formula; space group; case; functional; remark; result
bcc Fe; Im-3m; -; LDA; -; orbital moment of the most magnetic element 0.056 μB
AuF6Rb; R-3; biaxially strained by -0.5% in the (0001) plane; HSE06; -; calculated band-gap energy 4.56 eV
Cu2Se2SnTe; Imm2; -; r2SCAN+rVV10; -; electronic density of states near the Fermi level (within about 0.2 eV) 0.036 states/eV per atom
BaAg2AlSe4; I222; -; LDA; doubtful: it includes the strain energy of another functional's geometry; enthalpy of formation -0.86 eV atom⁻¹
AlRhZr; P-62m; -; PET-OMAD-S (machine-learned potential); without LO-TO splitting; highest Γ-point phonon frequency 327 cm-1
AlCFeSc2; P4/mmm; -; MACE-MPA-0 (machine-learned potential); -; frequency of the lowest Γ-point optical mode (negative values denote imaginary frequencies) 76.61 cm-1
BiSbTl2; P-4m2; -; r2SCAN; -; "electronic density of states near the Fermi level (within about 0.2 eV) 0.161 states/eV per atom; mean Fermi speed 5.195 10⁵ m/s; GH 12.66 GPa; Young's modulus (Voigt–Reuss–Hill average) 33.74 GPa; elastic stiffness coefficient c11 53.09 GPa; elastic stiffness coefficient c12 19.23 GPa"
Ag2InLa4Zn; R-3m; -; BEEF-vdW; -; electronic density of states near the Fermi level (within about 0.2 eV) 1.200 states/eV per atom